Calculated properties

Formula & Space group & Functional & Average of the 4 shortest interatomic distances from the Ta site [Å] \\
\hline
M'-LuTaO4 & P2/c & DFT (PBEsol) & 1.923 \\
monoclinic TaZn$_{4}$PN$_{6}$ & Cm & HSE06 hybrid DFT & 1.939 \\